DFT results

the gas-phase dissociative electron attachment e⁻ + S(O)H2 → S(O)H⁻ + H by CCSD(T)//ωB97X-D3(BJ) (remark: not checked against measurements) -> thermodynamic threshold (T = 0 K) 1.14 eV